r²SCAN run on trigonal V₂NbTa₂N₅ in P3m1, trigonal, neutral vanadium-on-Ta antisite defect (site 1 of 2), 40 atoms/cell finished: average outward displacement of the defect's nearest neighbors = -0.030 angstrom, largest host-atom relaxation distance = 0.045 angstrom
r²SCAN run on CsAgZrF6 in P312, neutral Cs vacancy, 54-atom cell finished: average outward displacement of the defect's nearest neighbors = 0.208 angstrom, largest host-atom relaxation distance = 0.254 angstrom
r²SCAN run on monoclinic Sn₂CdMg₃O₈ in C2/m, monoclinic, neutral Mg vacancy (4-fold site), 28 atoms/cell finished: average outward displacement of the defect's nearest neighbors = 0.121 angstrom, largest host-atom relaxation distance = 0.157 angstrom
r²SCAN run on Sr5Cu3 in Fmmm, neutral Cu vacancy (8-fold site), 32-atom cell finished: average outward displacement of the defect's nearest neighbors = 0.077 angstrom, largest host-atom relaxation distance = 0.095 angstrom
r²SCAN run on tetragonal Pd₉TiMg₂ in P4/mmm, tetragonal, neutral Pd vacancy (site 2 of 4), 48 atoms/cell finished: average outward displacement of the defect's nearest neighbors = -0.038 angstrom, largest host-atom relaxation distance = 0.061 angstrom
r²SCAN run on orthorhombic ZnCd₃S₂Se₂ in Cmm2, orthorhombic, neutral Cd-on-Zn antisite defect, 32 atoms/cell finished: average outward displacement of the defect's nearest neighbors = 0.171 angstrom, largest host-atom relaxation distance = 0.177 angstrom
r²SCAN run on rhombohedral PtLa₈As₃Te₄ in R3̄m, rhombohedral, neutral As vacancy, 32 atoms/cell finished: average outward displacement of the defect's nearest neighbors = 0.043 angstrom, largest host-atom relaxation distance = 0.138 angstrom
r²SCAN run on tetragonal HgCdMgTe₃ in P4̄m2, tetragonal, neutral Cd vacancy, 24 atoms/cell finished: average outward displacement of the defect's nearest neighbors = -0.234 angstrom, largest host-atom relaxation distance = 0.250 angstrom
r²SCAN run on tetragonal Al₂GaIn₂N₅ in I4̄m2, tetragonal, neutral Al-on-Ga antisite defect, 50 atoms/cell finished: average outward displacement of the defect's nearest neighbors = -0.052 angstrom, largest host-atom relaxation distance = 0.052 angstrom
r²SCAN run on Ba2Mg4Sn3Bi in P-4m2, neutral Mg vacancy (site 2 of 3), 30-atom cell finished: average outward displacement of the defect's nearest neighbors = -0.001 angstrom, largest host-atom relaxation distance = 0.151 angstrom
r²SCAN run on trigonal Zn₃Ni₈Zr in P3m1, trigonal, neutral Ni vacancy (site 1 of 4), 36 atoms/cell finished: average outward displacement of the defect's nearest neighbors = -0.049 angstrom, largest host-atom relaxation distance = 0.105 angstrom
HSE run on NaMnSi2O6 in C2/c, neutral Mn vacancy, 40-atom cell finished: average outward displacement of the defect's nearest neighbors = 0.192 angstrom, largest host-atom relaxation distance = 0.535 angstrom
r²SCAN run on monoclinic ZnZr₄O₂ in P2₁/m, monoclinic, neutral Zn vacancy, 28 atoms/cell finished: average outward displacement of the defect's nearest neighbors = -0.114 angstrom, largest host-atom relaxation distance = 0.224 angstrom
r²SCAN run on hexagonal Ni₁₂Pd₂Ge₇ in P6̄, hexagonal, neutral Ni-on-Ge antisite defect (site 1 of 3), 42 atoms/cell finished: average outward displacement of the defect's nearest neighbors = -0.013 angstrom, largest host-atom relaxation distance = 0.032 angstrom
r²SCAN run on tetragonal NiPt₄Ba₂Ge₃ in P4̄m2, tetragonal, neutral Ni-on-Ge antisite defect (4-fold site), 30 atoms/cell finished: average outward displacement of the defect's nearest neighbors = 0.079 angstrom, largest host-atom relaxation distance = 0.237 angstrom
r²SCAN+rVV10 run on triclinic WTaS₃Te in P1, triclinic, neutral W-on-S antisite defect (site 5 of 6), 24 atoms/cell finished: average outward displacement of the defect's nearest neighbors = -0.070 angstrom, largest host-atom relaxation distance = 0.257 angstrom
r²SCAN run on rhombohedral AlZnCuCa in R3m, rhombohedral, neutral Ca-on-Al antisite defect, 32 atoms/cell finished: average outward displacement of the defect's nearest neighbors = 0.090 angstrom, largest host-atom relaxation distance = 0.324 angstrom
r²SCAN run on LaPd2GaGe in P4/nmm, neutral Pd vacancy (5-fold site), 30-atom cell finished: average outward displacement of the defect's nearest neighbors = -0.160 angstrom, largest host-atom relaxation distance = 0.229 angstrom
r²SCAN run on tetragonal Cu₉Pd₂Pt in P4/mmm, tetragonal, neutral Pt vacancy, 48 atoms/cell finished: average outward displacement of the defect's nearest neighbors = -0.055 angstrom, largest host-atom relaxation distance = 0.061 angstrom
r²SCAN run on monoclinic RbCsSb₂S₄ in C2, monoclinic, neutral Rb vacancy, 32 atoms/cell finished: average outward displacement of the defect's nearest neighbors = 0.263 angstrom, largest host-atom relaxation distance = 0.378 angstrom
r²SCAN run on monoclinic rubidium tetrachloroaurate in C2/c, monoclinic, neutral Cl vacancy (2-fold site), 36 atoms/cell finished: average outward displacement of the defect's nearest neighbors = 0.082 angstrom, largest host-atom relaxation distance = 0.296 angstrom
r²SCAN run on tetragonal TaHf₂Ge₂ in P4/mbm, tetragonal, neutral Ta vacancy, 30 atoms/cell finished: average outward displacement of the defect's nearest neighbors = -0.024 angstrom, largest host-atom relaxation distance = 0.131 angstrom
r²SCAN run on monoclinic ordered Cd₀.₇₅Zn₀.₂₅Te in Pm, monoclinic, neutral Cd vacancy (site 1 of 3), 32 atoms/cell finished: average outward displacement of the defect's nearest neighbors = -0.267 angstrom, largest host-atom relaxation distance = 0.287 angstrom
r²SCAN run on Cu2MnSiS4 in I-42m, neutral Mn vacancy, 32-atom cell finished: average outward displacement of the defect's nearest neighbors = -0.128 angstrom, largest host-atom relaxation distance = 0.132 angstrom